Computed values

We ran BEEF-vdW on the (110) face of tetragonal MoRhPt [I4mm, no. 107] (9.7-Å-thick slab) (remark: doubtful: it includes the strain energy of another functional's geometry) and found that its E_surf is 2.48 J/m2.
When the (110) face of tetragonal TiTaCo₂ [P4/mmm, no. 123] (8.0-Å-thick slab) is calculated with PBEsol, the E_surf is 2.41 J/m2.
When the (10-10) face of hexagonal ScNi₂Sb [P6₃/mmc, no. 194] (10.9-Å-thick slab) is calculated with r²SCAN, the E_surf is 1.86 J/m2.
We ran r²SCAN+rVV10+SOC on the (010) face of orthorhombic VWMo₂Si₈ [Cmm2, no. 35] (7.8-Å-thick slab) and found that its E_surf is 2.69 J/m2.
When the (110) surface of ZrPd5In4 [P4/mmm] (7.1 Å film) is calculated with PBEsol, the E_surf is 1.02 J/m2.
We ran PBEsol on the (101) face of tetragonal RhPd₄Zn₅ [P4/mmm, no. 123] (5.9-Å-thick slab) and found that its E_surf is 1.94 J/m2.
When the (10-10) face of hexagonal PdSn [P6₃/mmc, no. 194] (14.1-Å-thick slab) is calculated with HISS (remark: doubtful: it includes the strain energy of another functional's geometry), the E_surf is 0.99 J/m2.
We ran LDA on the (010) face of orthorhombic Hf₃Pd₂NiGaAl₂ [Amm2, no. 38] (18.2-Å-thick slab) (remark: doubtful: it includes the strain energy of another functional's geometry) and found that its E_surf is 2.32 J/m2.
We ran MACE-MPA-0 (machine-learned potential) on the (001) face of lakargiite (CaZrO₃) (11.1-Å-thick slab) and found that its E_surf is 1.03 J/m2.
We ran HSE06 on the (100) face of tetragonal LaRu₂Ge₂ [I4/mmm, no. 139] (8.5-Å-thick slab) (remark: doubtful: it includes the strain energy of another functional's geometry) and found that its E_surf is 2.01 J/m2.
When the (100) face of orthorhombic ScNbPt₂Sn₂ [Pmn2₁, no. 31] (6.6-Å-thick slab) is calculated with PET-OMat-S+D3(BJ) (machine-learned potential), the E_surf is 1.99 J/m2.
When the (100) face of orthorhombic Sr₂Ag [Pnma, no. 62] (8.8-Å-thick slab) is calculated with HISS (remark: doubtful: it includes the strain energy of another functional's geometry), the E_surf is 0.42 J/m2.
We ran HSE06 on the (110) face of tetragonal NaAlSe₂ [I-42d, no. 122] (4.7-Å-thick slab) and found that its E_surf is 0.21 J/m2.
We ran r²SCAN on the (11-20) face of rhombohedral Zr₂Mo₂C₃ [R3m, no. 160] (4.7-Å-thick slab) and found that its E_surf is 2.51 J/m2.
We ran r²SCAN on the (110) surface of Mg3ZrAu2 [Pmc21] (12.1 Å film) (remark: doubtful: it includes the strain energy of another functional's geometry) and found that its E_surf is 1.30 J/m2.
When the (110) face of cubic RhNiAl₂ [Fm-3m, no. 225] (4.1-Å-thick slab) is calculated with PET-OMat-S (machine-learned potential), the E_surf is 1.60 J/m2.
We ran HSE06 on the (100) surface of LiCe2O3H [Immm] (6.9 Å film) (remark: doubtful: it includes the strain energy of another functional's geometry) and found that its E_surf is 0.89 J/m2.
When the (010) face of orthorhombic Pd₆Ag₅Bi [Cmmm, no. 65] (6.2-Å-thick slab) is calculated with optB88-vdW (remark: doubtful: it includes the strain energy of another functional's geometry), the E_surf is 1.32 J/m2.
We ran r²SCAN+SOC on the (10-11) face of trigonal Ag₅Cu₄ [P-3m1, no. 164] (9.5-Å-thick slab) (remark: doubtful: it includes the strain energy of another functional's geometry) and found that its E_surf is 1.06 J/m2.
We ran PBEsol on the (100) face of monoclinic HgGeSe [P2₁/m, no. 11] (7.9-Å-thick slab) and found that its E_surf is 0.28 J/m2.
We ran PBEsol on the (110) face of tetragonal NiZnAl₄ [I4₁/amd, no. 141] (10.2-Å-thick slab) and found that its E_surf is 1.44 J/m2.
When the (100) face of monoclinic YInSe₃ [P2₁/m, no. 11] (20.9-Å-thick slab) is calculated with r²SCAN, the E_surf is 0.21 J/m2.
We ran EAM (force field) on the (110) face of tetragonal Ti₂CoCu [P4mm, no. 99] (4.3-Å-thick slab) and found that its E_surf is 1.59 J/m2.
When the (010) surface of HgZn2Se3 [Cc] (12.3 Å film) is calculated with LDA (remark: doubtful: it includes the strain energy of another functional's geometry), the E_surf is 0.48 J/m2.